Calculated properties

According to DFT (PBEsol), Be_i in fluorite calcium difluoride (in the lowest-energy configuration along its migration path) (remark: a rival form or path lies close; not checked against measurements) has a relaxation volume (charge +2, Fermi level at the valence band top) of 22.9 Å³ and a relaxation volume (charge +2, Fermi level at the conduction band bottom) of 44.6 Å³. At the PBEsol on rescaled r2SCAN geometries level, interstitial S (S_i) diffusion in tungsten silicide (I4/mmm, tetragonal) (remark: not checked against measurements) shows a migration barrier for diffusion within the (001) plane (without zero-point energy) of 1.17 eV and a migration barrier for diffusion within the (001) plane (with zero-point energy from r2SCAN) of 1.15 eV. At the rev-vdW-DF2 level, BH2OC(CF3)(CHC(CF3)(O))* → hfac* + BH2* on Ir(111) (hfac: hexafluoroacetylacetonate) (remark: not checked against measurements; a bond is so stretched that an adsorbate may be little more than its pieces; a lower, chelated state may have been missed) shows a reaction energy (each species adsorbed separately) of 0.33 eV. At the harmonic transition-state theory on rev-vdW-DF2 level, the reaction SiH3CH3* → SiH2CH3* + H* on Si-terminated MnP-type RhSi(011) (axes b < a < c) precovered with 10.1 F per nm² (1.58 nm² cell) (remark: this method missed its lab check on clean surfaces' barriers; the surface itself rearranges; the layer rearranges into a lower form than its reference; the layer has a lower arrangement that the search missed; counts from the reactant's rearranged layer; may include a further rebuilding of the surface; the barrier may be too low, as DFT didn't follow the whole path) shows a log10 of the forward rate constant in s⁻¹ (200 °C) of 11.4, a log10 of the forward rate constant in s⁻¹ (300 °C) of 11.6 and a log10 of the forward rate constant in s⁻¹ (400 °C) of 11.6. According to r2SCAN+rVV10, the etch step (*Ge)GeI3 + I(g) → *Ge• + GeI4(g) (I• breaking the last Ge-Ge back bond; once the site has reacted with 2 HI) on H-terminated Ge(111) with one H per top-layer Ge atom (1.25 nm² slab cell) (remark: not checked against measurements; its electronic state is in doubt; without the halogen atom's spin-orbit coupling) has a reaction energy (from the separated reactants to the separated products) of -1.08 eV. According to PBEsol on HSE06 geometries, Ir_In in c-indium sesquioxide (charge +2, spin 1, on the In site with 6 O at a mean 2.18 Å, about Ci symmetry, nucleus: Ir with 6 O at 1.90 to 2.02 Å, part of the defect and with the most spin) (remark: transition-metal guests' couplings missed their lab check; the orbital term is left out, and may be large; the isotropic part lacks core polarization) has an axial ¹⁹³Ir hyperfine coupling b (A∥ = a + 2b) of 9.06 MHz. According to rev-vdW-DF2, the step cyclo[C(CH3)(SiI2)CHCHCHCH]* → (C5H4CH3)* + SiI2* on Si-terminated ZrSi2(021) (axes c < a < b) (remark: this method missed its lab check) has an activation barrier from the adsorbed reactant of 0.33 eV. At the r2SCAN meta-GGA level, an O atom (bonded to 1 In and 2 Ga; 2.96 Å from the defect) at interstitial H (charge +1; as a hydroxyl; nearest metals Ga at 2.2 Å, Zn at 2.4 Å, Ga at 2.7 Å, In at 2.8 Å and In at 2.9 Å) in amorphous phase of In-Ga-Zn-O with 1:4:1 cation stoichiometry (remark: such values missed their lab check; a learned potential made the glass) shows a quadrupole coupling C_Q of ¹⁷O of 4.88 MHz and a field-gradient asymmetry η of 0.37. According to rev-vdW-DF2, SiF2I* → SiF2* + I* on Si/Ti-terminated Ti5Si3(0001) (remark: not checked against measurements; the program warned about an electronic state) has a reaction energy (each species adsorbed separately) of -1.37 eV. According to r2SCAN meta-GGA, the Cl–vacancy complex in hafnium metal (P6_3/mmc, hexagonal) (Cl neighboring 5 Hf, incl. vacancy formation, μ_Cl from HCl with H2 as product) (remark: not checked against measurements) has a solution energy (without zero-point energy) of 1.62 eV and a solution energy (with zero-point energy) of 1.62 eV. At the r2SCAN with semicore states level, an O atom (bonded to 2 In and 1 Ga at 1.81 to 2.13 Å) in non-crystalline In-Ga oxide of metal composition In:Ga = 3:1 (pristine structure from quench run 6) (remark: such values missed their lab check; a learned potential made the glass) shows a quadrupole coupling C_Q of ¹⁷O of 5.34 MHz. At the ωB97M-V/SMD//B3LYP-D4 with no outer waters level, the aqueous half-reaction [TiF2(OH)3(H2O)]⁻ + H⁺ + e⁻ ⇌ [TiF2(OH)2(H2O)2]⁻ (remark: this method missed its lab check; the method's mean absolute error on like measurements is 0.49 V) shows a standard reduction potential vs SHE of -0.37 V. At the HSE06 ΔSCF on r2SCAN geometries level, an O atom (neighbours Ga at 1.93 Å (which has 5 O), Ga at 1.95 Å (5 O), In at 2.27 Å (6 O), In at 2.47 Å (6 O)) in amorphous phase of In-Ga-Zn-O with 3:2:1 cation stoichiometry (pristine structure from quench run 7) (remark: not checked against measurements; a learned potential made the glass) shows a core-level O 1s binding-energy shift (relative to its element's mean in the defect-free film) of 0.08 eV. At the r2SCAN molecular dynamics level, the recoil ejection of F from the surface of initially bare cubic TaN(100), then modified (N replaced by 3 F: 1.3 per nm²) (PKA: outermost F with 1 F–Ta bond to the surface, direction: outward normal, cell: 0.77 nm², temperature: 0 K) (remark: not checked against measurements; the fragment may still share charge with the slab where its flight was stopped) shows an outward kinetic energy left to the F once it has escaped (estimated after a recoil of 6.3 eV) of 0.19 eV. According to DD-r2SCAN, N_O-V_O in beta-gallia (C2/m, monoclinic) (O sites with 4 Ga ligands, mean bond length 2.01 Å, and 3 Ga ligands, mean bond length 1.87 Å, net spin moment 1 μB when the charge is +2 and 0 μB when it is +1, metastable geometry at charge +1) has a mass-weighted displacement ΔQ between the charge states (+2/+1) of 2.23 amu^½ Å and a largest displacement of an atom between the charge states (+2/+1) of 0.19 Å. According to HSE06 + one-dimensional multiphonon theory, Y_Hf-H_i in monoclinic hafnium dioxide (spin-polarized, total moment 1 μB at charge state +1 and 0 μB at charge state 0) (remark: the host also self-traps holes; from an extrapolated curve; such values missed their lab check badly, and real capture can be far faster) has a direct multiphonon capture cross-section at 300 K (hole capture at charge 0) of 5.2e-16 cm², a direct multiphonon capture cross-section at 150 K (hole capture at charge 0) of 5.4e-17 cm², a direct multiphonon capture cross-section at 450 K (hole capture at charge 0) of 1.5e-15 cm², a direct multiphonon capture coefficient at 300 K (hole capture at charge 0) of 3.5e-09 cm³/s and an activation energy of the capture cross-section near 300 K (hole capture at charge 0) of 0.08 eV. According to r2SCAN ΔSCF on r2SCAN+rVV10 geometries, a surface Ga atom (bonded to H and 3 As; 0.1 Å below the adsorbate-free surface's top heavy atom) beside the adsorbed product of the step H2 → H* + H* (H2 dissociates at a bond to H) on clean GaAs(110) surface (at a coverage of 0.74/nm²) (remark: its lab check passed, but had no case like this; its calibration, in a metal, may not carry over; the product may have lower forms) has a core-level Ga 2p3/2 binding energy (from the vacuum level of the adsorbate-free surface, calibrated to one measured line) of 1121.60 eV. At the r2SCAN+rVV10 level, the band of the twist of CH2 bonded to C and O (the higher in wavenumber of 2 such; one mode per cell) at the reacting site after the step O-HfCl3* + glycol → O-HfCl2(OCH2CH2OH)* + HCl (earlier: HfCl4 binds at O-H and loses Cl as HCl) on α-cristobalite SiO2(101) with 4.9 single silanols per nm² (1.6 nm² cell) (remark: the product may have lower forms) shows a share of the named motion in the band of 78 %. At the optB88-vdW on rev-vdW-DF2 geometries level, an ordered monolayer of the alcohol C8H18O (R-OH → RO* + H*, R = octyl, H* on a surface anion) on pristine RuO2(110) (3.4 molecules per square nanometre, with 2 in the computational cell) (remark: not checked against measurements; r2SCAN+rVV10's magnetism here may be an artefact; without spin, though the layer may be magnetic) shows a reaction energy per molecule (from the uncoated surface and the gas, negative if favourable) of -2.57 eV. At the r2SCAN with half a core hole level, an O atom (neighbours Ga at 1.85 Å (which has 4 O), Ga at 1.87 Å (4 O), Zn at 1.89 Å (4 O); 3.71 Å from the defect) at an O vacancy (charge 0; the missing O was bonded to 2 Ga and 1 Zn; nearest metals Zn at 1.5 Å, Ga at 1.8 Å, Ga at 2.1 Å, Zn at 3.1 Å and Zn at 3.3 Å) in amorphous phase of In-Ga-Zn-O with 1:1:2 cation stoichiometry (remark: such values missed their lab check; a learned potential made the glass; includes a lasting rearrangement of the glass) shows a shift of the onset of the O K-edge absorption (relative to the same atom without the defect) of -0.17 eV and a shift of the centroid of the O K-edge absorption (relative to the same atom without the defect) of 0.37 eV. According to TASK, an As vacancy with added Cl near the interface of Al2O3 on In0.5Ga0.5As(001) terminated by arsenic (in the In0.5Ga0.5As, 1.1 Å away from interface 1 with Al2O3, top (001) face, arsenic termination) (remark: one site in one model; a metastable level in HSE06; includes a wider rearrangement of the stack; its depth differs with its charge; the same calculation in HSE06 missed its lab check) has a transition level above valence band of In0.5Ga0.5As (+1/0) of 0.41 eV. At the r2SCAN meta-GGA level, a Ga atom (bonded to 4 O; 2.55 Å from the defect) at interstitial H (charge +1; as a hydroxyl; nearest metals Zn at 2.4 Å, Ga at 2.5 Å, In at 2.7 Å, In at 2.7 Å and In at 3.0 Å) in amorphous phase of In-Ga-Zn-O with 5:1:6 cation stoichiometry (remark: such values missed their lab check; a learned potential made the glass; includes a lasting rearrangement of the glass) shows a quadrupole coupling C_Q of ⁷¹Ga of 14.6 MHz and a field-gradient asymmetry η of 0.12. According to r2SCAN+rVV10 + harmonic transition-state theory on rescaled rev-vdW-DF2 geometries and vibrations, H out-diffusion at the Mo(110) surface (re-emergence of the weakest-bound H (10.7 nm⁻², 6/cell) from the most stable site up to 2.15 Å under the surface to the most stable surface site, other adatoms remaining on top, no tunneling) (remark: not checked against measurements; rough, as the saddle is mainly a motion of other atoms; the saddle leads to a state with another adatom moved) has a log10 of the rate constant in s⁻¹ (200 °C) of 13.0, a log10 of the rate constant in s⁻¹ (300 °C) of 13.1 and a log10 of the rate constant in s⁻¹ (400 °C) of 13.1. According to r2SCAN meta-GGA, vanadium mononitride (Fm-3m, cubic) (stretched along [111], otherwise unconstrained) (remark: in r2SCAN the structure is unstable, or nearly so, even before it's strained) has a transverse strain (perpendicular to the load and to [1-10], at 30% tensile strain) of -7.4 %, a transverse strain (perpendicular to the load and to [1-10], at 32.5% tensile strain) of -7.8 %, a transverse strain (perpendicular to the load and to [1-10], at 35% tensile strain) of -8.0 %, a transverse strain (perpendicular to the load and to [1-10], at 37.5% tensile strain) of -8.2 %, a transverse strain (perpendicular to the load and to [1-10], at 40% tensile strain) of -8.4 % and a transverse strain (perpendicular to the load and to [1-10], at 42.5% tensile strain) of -8.6 %.